Calculated properties

## monoclinic GeP7 [P21/c]
r2SCAN results
E_f: 0.1 eV/atom